DFT results

transition state of the gas-phase ligand exchange MoCp(CO)2(NO) + AlH3 → MoH(CO)2(NO) + AlH2Cp, singlet path, step 1 of 2 by ωB97X-D3(BJ) → Al-C bond distance (bond that forms during the reaction) 2.26 Å, Al–C Mayer BO (bond made in the reaction) 0.40
gaseous Al(Me-amd)(CH3)2, Me-amd: N,N'-dimethylacetamidinate by PBE0-D3(BJ) → aluminum-carbon bond length (central atom to ligand atom) 1.964 Å, shortest Al-N distance from centre to ligand 1.940 Å, longest Al–N coordination bond length at the Al centre 1.943 Å, q_IAO(Al) of the central atom 1.16 e, partial atomic charge of the central Al by Bader partitioning 2.39 e
transition state of the gas-phase ligand exchange Pt(MeCp)(CH3)3 + Al(CH3)2Cl → Pt(MeCp)(CH3)2Cl + Al(CH3)3, singlet path, step 1 of 2 by ωB97X-D3(BJ) → Al-C bond distance (bond that forms during the reaction) 2.34 Å, Al–C Mayer BO (bond made in the reaction) 0.35
gaseous AlMe(AsH3)⁺, doublet, cation of: (arsine)(methyl)aluminium by ωB97X-D3(BJ) → internuclear separation R(Al–C) 1.938 Å, internuclear separation R(Al–As) 2.596 Å, ∠As–Al–C 108 °
the gas-phase protolysis Al(C2H5)3 + HCl → Al(C2H5)2Cl + C2H6 by ωB97X-D3(BJ) → R_Al–C (reacting bond in reactant 1) 1.96 Å, Mayer bond index for the Al-C bond that reacts in the first reactant 1.03, Hirshfeld charge of Al in the first reactant 0.57 e, r(H-Cl) for the reacting bond of reactant 2 1.28 Å, Mayer bond order of the reacting H-Cl bond in the second reactant 0.99
gaseous Al(CH3CH(CH2)CH3)2I by PBE0-D3(BJ) → aluminum-carbon bond length (central atom to ligand atom) 1.954 Å, aluminum-iodine bond length (central atom to ligand atom) 2.506 Å, q_IAO(Al) of the central atom 0.91 e, partial atomic charge of the central Al by Bader partitioning 2.23 e
the reactant complex of the gas-phase ligand exchange RhCp(CO)2 + Al(CH3)3 → Rh(CH3)(CO)2 + Al(CH3)2Cp, singlet by ωB97X-D3(BJ) → Al-C bond distance (bond that forms during the reaction) 3.25 Å, Al–C Mayer BO (bond made in the reaction) 0.00
an intermediate of the gas-phase ligand exchange WH2Cp2 + AlCl3 → WH2CpCl + AlCpCl2, singlet, with both the old and the new bonds by ωB97X-D3(BJ) → Al-C bond distance (bond that forms during the reaction) 1.95 Å, Al–C Mayer BO (bond made in the reaction) 0.96
the reactant complex of the gas-phase ligand exchange Ni(CH2CHCH2)Cp + Al(CH3)3 → Ni(CH3)Cp + Al(CH2CHCH2)(CH3)2, singlet by ωB97X-D3(BJ) → Al-C bond distance (bond that forms during the reaction) 3.43 Å, Al–C Mayer BO (bond made in the reaction) 0.00
gas-phase reaction Al(CH3CH(CH3)O)(CH3)2 + Si(OH)(OSiH3)3 → Al(CH3CH(CH3)O)(CH3)(OH) + Si(CH3)(OSiH3)3, second reactant: a molecular model of a lone silanol; surface modeled: silica by ωB97X-D3(BJ) → R_Al–C (reacting bond in reactant 1) 1.95 Å, Mayer bond index for the Al-C bond that reacts in the first reactant 1.08, Hirshfeld charge of Al in the first reactant 0.61 e, r(Si-O) for the reacting bond of reactant 2 1.63 Å, Mayer bond order of the reacting Si-O bond in the second reactant 1.34, q(Si) (Hirshfeld, reacting atom of reactant 2) 0.61 e
reactant complex of the gas-phase ligand exchange Al(CH3)2Cl + AlCl3 → Al(CH3)Cl2 + Al(CH3)Cl2, singlet by ωB97X-D3(BJ) → r(Al–C) of the scissile bond 1.93 Å, aluminum-carbon bond order from Mayer analysis for the bond that the reaction breaks 1.15, r(Al–Cl) of the scissile bond 2.23 Å, aluminum-chlorine bond order from Mayer analysis for the bond that the reaction breaks 0.76, Al-Cl bond distance (bond that forms during the reaction) 2.33 Å, Al–Cl Mayer BO (bond made in the reaction) 0.56
gas-phase reaction Al(CH3CH(CH3)O)(CH3)2 + Si(CH3)(OSiH3)3 → Al(CH3)3 + Si(OSiH3)3(OCH(CH3)2), second reactant: a molecular model of a methyl; surface modeled: a low-k organosilicate by ωB97X-D3(BJ) → length of the new aluminum–carbon bond in the first reaction product 1.96 Å, first-product Mayer bond order for the newly created Al–C bond 1.06, Hirshfeld stockholder charge on the first product's aluminum atom 0.59 e, Si-O distance (new bond, second product) 1.62 Å, Si-O Mayer BO (bond formed, product 2) 1.22, Hirshfeld charge of the reaction-site Si atom in the second product 0.60 e